{"formula": "AlN(0001) with 0.75 F per top-layer Al atom", "case": "surface Al atom (bonded to 3 N, and to C of the adsorbate; 1.7 Å below the adsorbate-free surface's top heavy atom) beside reacted AlMe2Cl (split into C2H6Al (on Al and F) and Cl (on Al)), adsorbed at an areal density of 1.00/nm²", "xc": "r2SCAN+rVV10", "remark": "the slab has an unscreened polarization field; other products may be lower", "shortest bond length Al-N [Å]": 1.88, "longest bond length Al-N [Å]": 1.91, "bond length Al-C (to the adsorbate) [Å]": 2.10}